Calculated properties

compound	case	method	remark	result
gaseous Ir(NMe2)2	name: bis(dimethylamido)iridium	ωB97M-V//ωB97X-D3(BJ)	spin-contaminated	weight of Ir-centered 5d orbitals in the vertical-ionization hole orbital 100 %; √⟨r²⟩ of the orbital emptied upon vertical ionization 1.0 angstrom
gaseous IrF3Cl	name: chlorotrifluoroiridium	ωB97M-V//ωB97X-D3(BJ)	-	weight of Ir-centered 5d orbitals in the vertical-ionization hole orbital 75 %; weight of Ir-centered 6s orbitals in the vertical-ionization hole orbital 18 %; weight of F-centered 2p orbitals in the vertical-ionization hole orbital 5 %; √⟨r²⟩ of the orbital emptied upon vertical ionization 1.2 angstrom
gaseous IrBr(CO)2	name: bromodicarbonyliridium	ωB97M-V//ωB97X-D3(BJ)	-	weight of Ir-centered 5d orbitals in the vertical-ionization hole orbital 77 %; weight of Ir-centered 6s orbitals in the vertical-ionization hole orbital 19 %; √⟨r²⟩ of the orbital emptied upon vertical ionization 1.2 angstrom
gaseous Ir(O2CH)3	name: tris(formato)iridium	ωB97M-V//ωB97X-D3(BJ)	-	weight of Ir-centered 5d orbitals in the vertical-ionization hole orbital 80 %; weight of O-centered 2p orbitals in the vertical-ionization hole orbital 15 %; √⟨r²⟩ of the orbital emptied upon vertical ionization 1.3 angstrom